DFT results

Q: What does LDA give for Ga7P4As3 (R3) (+1% biaxial strain in the (0001) plane, other dimensions held)?
A: The calculated band gap is 0.9 eV.

Task: estimate the GGA-PBEsol result for B2 YAu (with the lattice vectors of YZn).
Answer: calculated band gap 0.0 eV